Task: estimate the HSE06 result for V_O with added F near the a-Al2O3/a-SiO2 interface (depth in a-Al2O3 = 5.2 Å, relative to interface 1) (remark: one site in one model).
Answer: integrated spin density in charge state -1 0.00 μ_B, F–Al bond length, the shortest bond of the F atom, in charge state -1 1.833 Å and q_IAO(F), charge state -1 -0.49 e

Task: estimate the r2SCAN+rVV10 result for a bilayer of GaSe-type GaInSe2 (Se-Ga-In-Se from the bottom) midway between AbbA BaaB and AbbA CbbC stacking (sites lettered from the bottom, anions in capitals) (remark: not checked against measurements).
Answer: energy difference from the AbbA BaaB stacking 16.05 meV per unit cell, interlayer gap Δz between the interfacial atomic planes 3.341 Å and out-of-plane potential difference (top minus bottom, in vacuum) -486.7 mV

Q: What does LAK on r2SCAN geometries give for the 6 Ga atoms in non-crystalline In–Ga–Zn oxide with [In]:[Ga]:[Zn] = 5:1:6 (pristine structure from quench run 5) (remark: such values missed their lab check; a learned potential made the glass)?
A: The avg. ⁷¹Ga QCC magnitude (C_Q, all sites) is 15.1 MHz and the magnitude of the ⁷¹Ga quadrupole coupling constant C_Q averaged over the 5 atoms with 4 O nearest neighbors is 15.5 MHz.

Task: estimate the r²SCAN result for an In atom (bonded to 4 O and 1 H; to 5 O without the defect; 1.90 Å from the defect) at an O vacancy holding one H (charge -1; as H on metal; the missing O was bonded to 2 In and 1 Ga; nearest metals Ga at 1.8 Å, In at 2.0 Å, In at 2.4 Å, In at 3.4 Å and In at 3.5 Å) in amorphous In-Ga oxide (In:Ga = 2:1) (remark: such values missed their lab check, which had only other elements; a learned potential made the glass; it may ionize in a larger cell; metals trap two of the electrons, and in HSE06 such forms are almost never as stable as charge +1; includes a lasting rearrangement of the glass).
Answer: ¹¹⁵In NMR quadrupolar coupling parameter C_Q 281 MHz and EFG tensor asymmetry 0.20

Q: What does HSE06 give for wurtzite Zn0.67Mg0.33O doped with Si (2.08% of cation sites), charge-compensated by cation vacancies (2.08% of cation sites) (zero external stress, random alloy modelled by one Zn30Mg16SiO48 SQS, no domain walls) (remark: the same calculation in r2SCAN+rVV10 missed its lab check)?
A: The piezoelectric coefficient d33 is 13.5 pm/V, the piezoelectric coefficient d31 is -6.1 pm/V, the piezoelectric coefficient d15 is -9.0 pm/V and the film piezoelectric modulus d33,f under substrate clamping, along c is 7.43 pm/V.

Q: What does PBE0-D3(BJ)/SMD//B3LYP-D4 give for the aqueous-phase HCl attack that cleaves the Zr–O bond of the Zr-silicate model cluster ZrF3-OSi(OH)3 (3 extra explicit H2O, [etchant] = 1 M (pre-associated), not the lowest path found, metal first coordinates the incoming group) (remark: this method missed its lab check; the metal has fewer neighbors than in many solids, so may react far more easily than its film; the metal may hold too few waters; ωB97M-V's barriers on metals are below measured ones; forms with a further bridge, which can be much lower, were left out)?
A: The Gibbs energy of activation at 25 °C taken as the largest increase from the reactants or any preceding minimum is 46.1 kJ mol⁻¹.

Q: What does ωB97M-V//r2SCAN+rVV10 give for the reaction Ga* + Cl* + H2O(g) → Ga(OH)* + HCl(g) at a top Ga atom (originally bonded to 3 N and 2 Cl) on GaN(0001), with three Cl for every four top Ga atoms (1.05 nm² cell) (remark: not checked against measurements; the polar slab has an unscreened field)?
A: The reaction energy of ligand uptake is 0.16 eV.

Task: estimate the r²SCAN result for N on O's site next to N on O's site in hexagonal La2O3 (P-3m1) (charge +2, at a 6-fold site of O and a 4-fold site of O, Cs symmetry, atom: one of the defect's two N, with 1 N and 4 La as neighbours).
Answer: on-site force constant along the stiffest axis (all other atoms fixed) 56.4 eV/Å², intermediate principal value of the onsite force-constant tensor Φii (all other atoms clamped) 10.2 eV/Å² and lowest eigenvalue of the single-atom Hessian (all other atoms frozen) 3.87 eV/Å²

Q: What does r2SCAN+rVV10 give for titanium-doped tetragonal-phase Hf0.5Zr0.5O2 (P42/nmc), doping level 12.5% of cation sites (epitaxial constraint: polar phase (111), biaxial strain +2%, orientation of lowest energy for this phase, 1 SQS, Hf14Zr14Ti4O64) (remark: not checked against measurements; the tetragonal cell is distorted, and is tetragonal only on average)?
A: The smallest pseudocubic lattice constant is 5.036 Å, the middle pseudocubic lattice parameter is 5.075 Å and the longest cell edge in the pseudocubic setting is 5.268 Å.

Task: estimate the HSE06 result for an O vacancy with added NH near the interface of amorphous La2O3 on amorphous SiO2 (1.8 Å into the amorphous La2O3 from interface 1) (remark: one site in one model; a metastable level; the glass itself may hold the carrier; this method missed its lab check).
Answer: (0/-1) charge transition level above the a-La2O3 VBM 4.35 eV

Q: What does ωB97M-V/SMD//B3LYP-D4 give for the second transition state in the aqueous cleavage of the In-O bond of In(OH)2(H2O)-OIn(OH)2(H2O) (a cluster model of In2O3) by H2O2 (keeping its O-O bond) (3 further explicit waters, etchant at 1 mol/L, a path on which the metal first binds the new group; at this point: In-O breaks)?
A: The Wiberg bond index (WBI) for the In-O bond to the departing group is 0.09, the IAO net charge q(In) of the central atom is 1.56 e and the IAO atomic charge on the departing O atom is -0.91 e.

Task: estimate the r2SCAN+rVV10 result for a shorted capacitor of polar (Pca21) HfO2 (001) between W(110) electrodes (8 cation planes thick, bcc W strained to fit the film, abrupt single-domain model, polarization counted from cubic fluorite, with 1/2 N added for each outermost cation at its top interface, polarized away from the top interface, at the interface that the polarization points away from) (remark: not checked against measurements).
Answer: out-of-plane separation Δz between the film's outermost cations and the electrode's terminating plane 2.94 Å, Δz_buckling (first electrode layer) 0.16 Å, Bader charge per unit area of the electrode half nearer the interface 7.59 e/nm², Bader atomic charge averaged over the film's outermost N atoms -1.40 e, Bader atomic charge averaged over the film's outermost O atoms -1.23 e and maximum N–cation rumpling at the film's termination (positive for N outward) 1.77 Å

Q: What does HSE06 (partly with r2SCAN force constants) + T-matrix give for the point defect Er(Si) in silicon (Si) (defect charge -1, Er relaxes away from the ideal site) (remark: not checked against measurements; from a small supercell, whose images affect the defect strongly; rough, as an atom is too loosely held to be harmonic)?
A: The lowest-lying phonon scattering resonance frequency, phase-shift derived, sharp or broad is 1.0 THz.

Task: estimate the r²SCAN result for the point defect Ru(i) in cubic Ga3AlP4 (P-43m) (ordered phase of the alloy).
Answer: shortest Ru–Al bond length, q = +2 2.51 Å, shortest Ru–Al bond length, q = +1 2.49 Å and shortest Ru–Al bond length, q = 0 2.46 Å

Task: estimate the HSE06 result for a Ge atom (bonded to 1 F at 1.77 Å, 1 O at 1.89 Å and 2 Ge at 2.45 to 2.54 Å; bonded to the added F; 0.1 Å into the amorphous Al2O3 from the interface) at a Ge dangling bond (backed by three Ge) with added F (charge 0; 0.4 Å into the amorphous Al2O3 from the interface) in a stack of Al2O3 on Ge(001) (remark: one small model of the interface; the defect has rebonded away from its first site).
Answer: ground-state Ge partial charge from intrinsic atomic orbitals 0.83 e

Task: estimate the HSE06 result for Ti on Ga's site next to interstitial H in β-Ga2O3 (C2/m) (charge +1, spin 1/2, on the Ga site with 6 O at a mean 2.00 Å, about C1 symmetry, nucleus: Ga with 4 O at 1.83 to 1.86 Å, 3.33 Å from the atom with the most spin) (remark: rough, as it's sensitive to the k-mesh; the isotropic part lacks core polarization).
Answer: isotropic hf interaction constant a of ⁶⁹Ga 39.7 MHz and b(⁶⁹Ga) (axial hf term, A∥ = a + 2b) 1.48 MHz

Q: What does optB88-vdW//rev-vdW-DF2 give for IrCp(CO)2 adsorbed on Ir(111) precovered with 7.4 O per nm² (slab cell with a surface area of 1.61 nm²) (remark: the same calculation in rev-vdW-DF2 missed its lab check on clean surfaces; an adsorbate's ring lies on the surface, and has nearly left its metal; it binds differently on the clean surface)?
A: The change in adsorbate binding energy from the clean surface (positive = weakened, negative = strengthened) is 1.16 eV.

Q: What does r2SCAN+rVV10 give for a freestanding Hf0.5Zr0.5O2 membrane with (111) faces and 10 cation layers, derived from the polar oIII polymorph (Pca2_1) (clean slab, c as the polar axis, Hf layers alternating with Zr layers) (remark: the same calculation in HSE06 missed its lab check; the k-mesh can miss a band edge)?
A: The ionization energy from the bulk VBM at the positive polar surface is 5.33 eV and the bulk-based ionization potential (IP) of the negative polar face is 9.28 eV.

Task: estimate the r2SCAN+rVV10 result for the band of the bend of OH bonded to Si (mixed with the Si-O stretch of OH bonded to Si; one mode per cell) at the reacting site before the step O-SiH3* + H2O → O-SiH2(OH)* + H2 (earlier: SiH3(NiPr2) binds at O-H and loses NiPr2 as HNiPr2) on SiO2(101) (α-cristobalite, 4.9 single silanols/nm²) (1.6 nm² per periodic cell).
Answer: weight of the assigned motion in the band 61 %

Q: What does RPBE//rev-vdW-DF2 give for the reaction N2O* → N2* + O* on Mo(110) precovered with 1.7 PhEt per nm² (1.75 nm² cell, PhEt: ethylbenzene) (remark: not checked against measurements; it may split as it lands; the search may have missed a lower arrangement of the layer)?
A: The reaction energy relative to isolated adsorbed species, without coadsorbate interactions is -3.10 eV.

Task: estimate the harmonic transition-state theory on optB88-vdW//rev-vdW-DF2 result for the reaction Ru(C2H5)Cp(CO)2* + O* → Ru(C2H5)(CO)2* + cyclo[CH(O)CHCHCHCH]* on Ru(0001) precovered with 5.0 O per nm² (1.59 nm² cell) (remark: the same calculation in rev-vdW-DF2 missed its lab check on clean surfaces' barriers; the barrier may be too high, as the path starts above the reactants' lowest state; only an estimate, as no saddle converged; may be too fast, as any rise to the separated fragments isn't counted).
Answer: base-10 logarithm of the per-site forward rate constant in s⁻¹ at 200 °C and unit coverages -5.7, base-10 logarithm of the per-site forward rate constant in s⁻¹ at 300 °C and unit coverages -2.2 and base-10 logarithm of the per-site forward rate constant in s⁻¹ at 400 °C and unit coverages 0.2

Q: What does GGA-PBEsol give for a single Al adatom on Ta(100) (remark: the same calculation in r2SCAN+rVV10 missed its lab check on metal adatoms)?
A: The adsorption energy relative to the free atom (negative = bound) is -4.477 eV.

Q: What does r²SCAN give for Si on Mo's site in Mo3Al (Pm-3n) (remark: not checked against measurements)?
A: The Si impurity formation energy, referenced to bulk Si and bulk Mo is 1.08 eV.

Q: What does r²SCAN give for an O atom (bonded to 1 In and 2 Zn; 3.24 Å from the defect) at interstitial H (charge -1; as H on metal; nearest metals Ga at 1.8 Å, In at 1.9 Å, Ga at 3.1 Å, Ga at 3.3 Å and Ga at 3.3 Å) in non-crystalline In–Ga–Zn oxide with [In]:[Ga]:[Zn] = 1:3:2 (remark: such values missed their lab check; a learned potential made the glass; usually not the lowest form at this charge; includes a lasting rearrangement of the glass)?
A: The nuclear quadrupole coupling constant C_Q of ¹⁷O is 5.43 MHz and the EFG tensor asymmetry is 0.51.